Simulation summary

Q: What does r2SCAN with HSE06 band edges give for Ir on a lattice site (IrSi) in Si (remark: unreliable, as a larger cell changes the relaxation energy greatly)?
A: The relaxation energy (hole capture at charge 0) is 0.22 eV.

Task: estimate the HSE06 hybrid DFT result for Gd substituting for Bi (GdBi) in Aurivillius-phase Bi$_{2}$O$_{9}$SrTa$_{2}$ [Cmc2$_{1}$] (remark: this charge state isn't settled).
Answer: distance from the Gd atom to its nearest neighbour, O (charge +4) 2.26 Å, displacement of the Gd atom from the lattice site (charge +4) 0.97 Å, distance from the Gd atom to its nearest neighbour, O (charge 0) 2.26 Å and displacement of the Gd atom from the lattice site (charge 0) 0.06 Å

Q: What does r2SCAN+rVV10 give for a Cl atom (in Cl2Si; bonded to Si; one of 2 alike) of reacted Si2Cl6 (split into Cl3Si (on Pt), Cl2Si (on Pt) and Cl (on Pt)) on clean Pt(111) surface (adsorbed at a surface density of 0.94 × 10¹⁴ per cm²) (remark: other products may be lower)?
A: The bond length Cl-Si is 2.04 Å and the height above the adsorbate-free surface's top heavy atom is 3.5 Å.

Q: What does r2SCAN ΔSCF on r2SCAN+rVV10 geometries give for a Cl atom (bonded to Al; one of 3 alike) of intact adsorbed AlCl3 on bare α-quartz SiO2(0001), closed by siloxane bridges (coverage 0.70 per nm²) (remark: its lab check passed, but had no case like this)?
A: The core-level Cl 2p3/2 binding energy (from the vacuum level of the adsorbate-free surface, calibrated to one measured line) is 204.50 eV.

Q: What does RPBE//rev-vdW-DF2 give for the reaction CH3OH* → CH3* + OH* on Ru(0001) precovered with 3.1 Me-amd per nm² (1.59 nm² cell, Me-amd: N,N'-dimethylacetamidinate) (remark: the barrier may be too low, as DFT didn't follow the whole path; the reactant is unbound in this method, so this means little)?
A: The activation barrier from the adsorbed reactant is 2.20 eV.

Task: estimate the r2SCAN ΔSCF on r2SCAN+rVV10 geometries result for a Zr atom (bonded to 4 N, and to 2 Al of the surface) of intact adsorbed Zr(NMe2)4 on clean Al(111) surface (adsorbed at a surface density of 0.91 × 10¹⁴ per cm²) (remark: its lab check passed, but had no case like this; its calibration, in a metal, may not carry over; less sure for a transition metal in a compound).
Answer: core-level Zr 3d5/2 binding energy (from the Fermi level, calibrated to one measured line) 180.44 eV

Task: estimate the GGA-PBEsol result for the band of the rock of CH3 bonded to three Mo (the higher in wavenumber of 2 such; one mode per cell) at the reacting site after the step OMe* → O* + CH3* (earlier: OMe is adsorbed alone) on clean Mo(110) surface (cell area 1.1 nm²) (remark: not checked against measurements; the product may have lower forms).
Answer: infrared intensity (per cell, field normal to the surface) 0.0 km/mol

Q: What does PBEsol ΔSCF on r2SCAN geometries give for Ti substituting for Ga (TiGa) in GaP (charge +1, atom: P with 1 Ti at 2.39 Å and 3 Ga at 2.39 Å, 2.4 Å from the defect) (remark: such values missed their lab check, which had only other elements; one k-point can split like atoms by about 0.3 eV)?
A: The core-level P 2p binding-energy shift (relative to the perfect crystal) is 0.14 eV.

Q: What does HSE06 on r2SCAN geometries give for an O atom (bonded to 2 In and 1 Ga; 3.10 Å from the defect) at an O vacancy (charge +2; the missing O was bonded to 4 In; nearest metals In at 2.3 Å, In at 2.4 Å, In at 2.5 Å, In at 2.8 Å and In at 3.0 Å) in a-In-Ga-O (cation ratio In:Ga = 2:1) (remark: such values missed their lab check; a learned potential made the glass)?
A: The quadrupole coupling C_Q of ¹⁷O is 5.94 MHz.

Q: What does harmonic transition-state theory on RPBE//rev-vdW-DF2 give for the reaction TiCl4* → TiCl3* + Cl* on Si-terminated C54-TiSi2(111) precovered with 8.8 CH3 per nm² (1.36 nm² cell) (remark: the surface itself rearranges; an adsorbed state may be short-lived; may include a further rebuilding of the surface; may be too fast, as any rise to the separated fragments isn't counted)?
A: The log10 of the forward rate constant in s⁻¹ (200 °C) is -14.5, the log10 of the forward rate constant in s⁻¹ (300 °C) is -9.8 and the log10 of the forward rate constant in s⁻¹ (400 °C) is -6.5.

Q: What does r2SCAN+rVV10 give for the reaction W-O + H2 → W-H + H-O of one molecule with one W-O bond in non-crystalline WO$_{3}$ (single typical site: bond length 1.83 Å, W under attack with 6 O neighbors, departing O with 2 W neighbors and a bond angle of 112°) (remark: this method missed its lab check on reaction energies; a learned potential made the glass; its cells are open ones, with large voids; the search is unsure in glasses with a metal; reducing the cations instead may be far more favourable; the attacked bond doesn't fully break)?
A: The free energy of reaction (each gas at 1 bar, 25 °C) is 1.40 eV, the free energy of reaction (each gas at 1 bar, 400 °C) is 1.90 eV and the free energy of reaction (each gas at 1 bar, 900 °C) is 2.58 eV.

Q: What does rev-vdW-DF2//r2SCAN+rVV10 give for the etch step (*C)3Si• + F2(g) → (*C)3SiF + F(g) (the dangling bond taking F from F2) on H-terminated 4H-SiC(0001) (one H per surface Si atom) (0.98 nm² surface cell) (remark: r2SCAN+rVV10 missed its lab check on barriers; no saddle was found; on the hexagonally stacked one of this polytype's two terraces; other bonds change too; semilocal DFT tends to lower or remove radicals' barriers)?
A: The overall barrier (largest rise from any state to a later one, desorption included) is 2.47 eV.

Task: estimate the RPBE on r2SCAN geometries result for Os impurity in Ni$_{2}$Si [Pnma] (chemical potentials bounded by the elemental phases or spontaneous vacancy formation, competing compounds not considered) (remark: the same calculation in r2SCAN missed its lab check).
Answer: equilibrium activation energy of diffusion by Ni vacancies, from its most stable site (Ni-rich) 2.55 eV and equilibrium activation energy of diffusion by Ni vacancies, from its most stable site (Si-rich) 1.78 eV

Q: What does dielectric-dependent range-separated hybrid r2SCAN give for S-site NH$_{3}$ substitutional in a freestanding trigonal-prismatic (2H) WS$_{2}$ monolayer (remark: the same atoms are lower as another defect; such values missed their lab check)?
A: The transition level above valence band (+1/0) is 0.67 eV, the transition level below conduction band (+1/0) is 2.25 eV, the transition level relative to the vacuum level (+1/0) is -5.76 eV, the transition level above valence band (0/-1) is 2.32 eV, the transition level below conduction band (0/-1) is 0.61 eV and the transition level relative to the vacuum level (0/-1) is -4.11 eV.

Task: estimate the RPBE on r2SCAN geometries result for vacancy-assisted Ni migration in AlCV$_{2}$ [P6$_{3}$/mmc] (substitutional on the Al site, paired with V_Al) (remark: not checked against measurements; activation energies built on it missed their lab check).
Answer: migration barrier (within the (001) plane) 0.79 eV and top of the highest hop in which the guest moves (above the lowest guest-vacancy pair) 0.79 eV

Task: estimate the r2SCAN+rVV10 result for the Rh(100) surface carrying 7.0 adsorbed iodine atoms per nm², with no termination before adsorption (1.15 nm² surface cell) (remark: its electronic state is in doubt; r2SCAN+rVV10's magnetism here may be an artefact).
Answer: mean Bader charge before the modification (surface Rh bonded to 2 I of the added atoms) -0.04 e, mean Bader charge after the modification (surface Rh bonded to 2 I of the added atoms) 0.02 e, mean length of the intact back bonds to Rh before the modification (surface Rh bonded to 2 I of the added atoms) 2.650 Å and mean length of the intact back bonds to Rh after the modification (surface Rh bonded to 2 I of the added atoms) 2.672 Å

Task: estimate the PBEsol on HSE06 geometries result for Si substituting for Zr adjacent to Y substituting for Zr (SiZr–YZr) in baddeleyite (O$_{2}$Zr) (charge 0, spin 1/2, about C1 symmetry, nucleus: O with 3 Zr at 2.12 to 2.27 Å and 1 O at 2.18 Å, with the most spin) (remark: a lower, rearranged state exists).
Answer: isotropic ¹⁷O hyperfine coupling a -21.2 MHz, axial ¹⁷O hyperfine coupling b (A∥ = a + 2b) -79.0 MHz, quadrupole coupling eQVzz/h of ¹⁷O -7.61 MHz and net spin on the atom (in its Voronoi cell) 0.514 electrons

Task: estimate the r2SCAN on HSE06 geometries result for Ag substituting for Zn adjacent to a vacant Zn site (AgZn–VZn) in OZn (charge -2, spin 1/2, about Cs symmetry, nucleus: Zn with 4 O at 1.89 to 1.99 Å, 3.19 Å from the atom with the most spin, mean of 2 alike).
Answer: quadrupole coupling eQVzz/h of ⁶⁷Zn -11.7 MHz and net spin on the atom (in its Voronoi cell) 0.006 electrons

Task: estimate the RPBE on r2SCAN geometries result for Ir on Mo's site in MoSi2 [I4/mmm] (rich limits set by the pure elements or spontaneous vacancies, ignoring other compounds) (remark: not checked against measurements; may not be converged with the cell's size).
Answer: solution energy (Mo-rich, Ir from bulk Ir) 1.19 eV and solution energy (Si-rich, Ir from bulk Ir) -0.20 eV

Task: estimate the r2SCAN meta-GGA result for an O atom (bonded to 1 In and 2 Ga; 3.33 Å from the defect) at interstitial H (charge -1; as H on metal; nearest metals Ga at 1.5 Å, Ga at 2.6 Å, Ga at 2.6 Å, In at 2.9 Å and Zn at 3.2 Å) in In-Ga-Zn oxide (amorphous, 1:4:1 metal atomic ratio) (remark: such values missed their lab check; a learned potential made the glass; usually not the lowest form at this charge; includes a lasting rearrangement of the glass).
Answer: quadrupole coupling C_Q of ¹⁷O 5.37 MHz and field-gradient asymmetry η 0.52

Task: estimate the r2SCAN on r2SCAN+rVV10 geometries result for a surface O atom (bonded to 3 Al; accepting an H bond from O; 2.3 Å below the adsorbate-free surface's top heavy atom) beside intact adsorbed EtOH on (0001) face of alpha-phase Al$_{2}$O$_{3}$, hydroxylated to 5.1 terminally bound and 5.1 bridge-bonded OH per nm² (adsorbed at a surface density of 0.73 × 10¹⁴ per cm²) (remark: a bond of the surface opens).
Answer: Bader charge of O (ground state) -1.63 e and Bader charge of O (with the core hole, counting its charge) -0.94 e

Q: What does r2SCAN+rVV10 give for the etch step (*Ge)2GeF2 + HF(g) + HF(g) → (*Ge)GeF3 + *GeH + HF(g) (HF breaking the Ge-Ge back bond, with a second HF as the proton's relay; once the site has reacted with 1 HF) on Ge(100)-(2×1), with one H on each dimer atom (1.28 nm² cell) (remark: its k-points omit Γ, so the gap may be too wide)?
A: The highest occupied level of the slab (before the step, relative to vacuum) is -5.26 eV, the lowest unoccupied level of the slab (before the step, relative to vacuum) is -3.79 eV and the highest occupied level of the slab (after the step, with any gaseous product gone, relative to vacuum) is -5.48 eV.

Task: estimate the binary-encounter-Bethe (BEB) theory on Hartree-Fock orbitals with an ωB97M-V threshold result for gaseous IF2 (name: iodine difluoride) (remark: this method missed its lab check).
Answer: peak total electron-impact ionization cross section 5.85 Å²

Q: What does LAK on r2SCAN geometries give for a Zn atom (bonded to 4 O; 3.48 Å from the defect) at an O vacancy with one H 2.2 Å away (charge -1; as H on metal; the missing O was bonded to 2 In and 1 Zn; the metals nearest to the vacant site are In at 1.6 Å, In at 1.8 Å, Zn at 2.3 Å, In at 3.2 Å and In at 3.3 Å) in a-In-Zn-O (cation ratio In:Zn = 1:1) (remark: such values missed their lab check; a learned potential made the glass; the structure isn't a minimum in HSE06; it may ionize in a larger cell; metals trap two of the electrons, and in HSE06 such forms are almost never as stable as charge +1)?
A: The quadrupole coupling C_Q of ⁶⁷Zn is -23.2 MHz.

Q: What does ωB97X-D3(BJ) give for gaseous Ru(C2H5)Cl3 (remark: a ground state's spin is unsure)?
A: The dipole moment is 3.15 D.

Task: estimate the DD-PBE0 on HSE06 geometries result for N substituting for O adjacent to N substituting for O (NO–NO) in hexagonal La$_{2}$O$_{3}$ [P$\bar{3}$m1] (charge -1, spin 1/2, on the O site with 6 La at a mean 2.73 Å and the O site with 4 La at a mean 2.39 Å, about Cs symmetry, nucleus: La with 6 O at 2.37 to 2.86 Å and 1 N at 2.39 Å, 5.08 Å from the atom with the most spin) (remark: this charge is never the stable one).
Answer: net spin on the atom (in its Voronoi cell) 0.003 electrons

Task: estimate the r2SCAN+rVV10 result for tetragonal HfO$_{2}$ (P42/nmc) doped with carbon on 3.12% of the anion sites, charge-balanced by oxygen vacancies on 3.12% of the O sites (supercell of Hf$_{32}$C$_{2}$O$_{60}$, σ$_{ij}$ = 0 for all components) (remark: the tetragonal cell is distorted, and is tetragonal only on average).
Answer: mean Born effective charge of Hf 5.19 e, mean Born effective charge of O -2.65 e and mean Born effective charge of C -3.45 e

Q: What does r2SCAN+rVV10 give for layered hexagonal ZnO doped with 25 cat% Be, held flat (ε$_{xx}$ = ε$_{yy}$ = -1% referred to the wurtzite phase's (0001) plane, one SQS realization, Zn$_{36}$Be$_{12}$O$_{48}$) (remark: not checked against measurements)?
A: The lattice constant a is 3.058 Å and the lattice constant c is 5.148 Å.

Task: estimate the rev-vdW-DF2//r2SCAN+rVV10 result for the removal of one surface atom as Ag(g) on Ag(100) surface carrying 9.0 adsorbed oxygen atoms per nm², with no termination before adsorption (1.33 nm² surface cell) (remark: not checked against measurements; a rebuilt layer, which a real surface needn't reach; an upper bound).
Answer: removal energy (at the easiest site found, with any ligands taken from the surface) 3.11 eV

Task: estimate the r2SCAN meta-GGA result for a suspended (110)-oriented film, 4.03 nm in thickness, of AlOs [Pm$\bar{3}$m] (19-layer slab).
Answer: relaxed interlayer spacing (layers 1 and 2 from the top) 2.119 Å, relaxed interlayer spacing (layers 2 and 3 from the top) 2.105 Å and relaxed interlayer spacing (layers 3 and 4 from the top) 2.121 Å

Task: estimate the r2SCAN meta-GGA result for an O atom (bonded to 3 In; to 3 In and 1 Zn without the defect; 3.95 Å from the defect) at interstitial H (charge -1; as a hydroxyl; nearest metals Zn at 2.5 Å, Zn at 2.6 Å, Zn at 2.7 Å, Zn at 2.7 Å and Zn at 2.8 Å) in a-In-Zn-O (cation ratio In:Zn = 1:3) (remark: such values missed their lab check; a learned potential made the glass; it may ionize in a larger cell; metals trap two of the electrons, and in HSE06 such forms are almost never as stable as charge +1; includes a lasting rearrangement of the glass).
Answer: quadrupole coupling C_Q of ¹⁷O 4.62 MHz and field-gradient asymmetry η 0.54

Q: What does r2SCAN meta-GGA give for Ni substituting for Si (NiSi) in sinoite (N$_{2}$OSi$_{2}$) (overall spin moment 4 μB when the defect charge is 0, 3 μB when it is -1) (remark: the spin is unsure; such barriers missed their lab check, and real ones can be far lower)?
A: The Marcus capture barrier (hole capture at charge -1) is 0.03 eV.